When GeO8SiW2 [C2/m] is calculated with PBE, the density of states within about 0.4 eV of the Fermi energy is 0.292 states/eV per atom.
When HfNbTi2O8 [Cmmm] is calculated with SevenNet-l3i5 (machine-learned potential), the cell volume per atom is 12 Å³ per atom.
We ran PET-OMAD-S+D3(BJ) (machine-learned potential) on wurtzite BeO [P63mc] (under uniaxial strain of +1.6% in the [0001] direction) and found that its energy difference ΔE with respect to the unstrained lattice is 2.546 meV atom⁻¹ and its uniaxial stress (tension positive) is 7.444 GPa.
We ran PBE+U on I3MnO9 [P21] and found that its formation energy from the elements is -1.0 eV/atom.
We ran PET-MAD-S 1.6 (machine-learned potential) on Y2Cl3Br3 [Pm] and found that its lowest Γ-point phonon frequency excluding acoustic modes (imaginary reported as negative) is 50.04 cm⁻¹.
We ran SevenNet-l3i5 (machine-learned potential) on NiRuSi4 [P4/mmm] (+3% biaxial (110) strain at constant perpendicular cell length) (remark: doubtful: it relaxed to a cell whose proportions differ from the given one's by over 8%) and found that its energy difference ΔE with respect to the unstrained lattice is 25.12 meV atom⁻¹ and its direction-averaged in-plane stress σip (positive for tension) is 8.914 GPa.
When NbSiC2 [P63mc] (at 6 GPa) is calculated with PBEsol, the theoretical band gap is 0.0 eV.
When NV [P63mc] is calculated with PET-MAD-S 1.6 (machine-learned potential) (remark: without LO-TO splitting), the highest phonon wavenumber at q = 0 (without LO–TO splitting) is 584 cm⁻¹.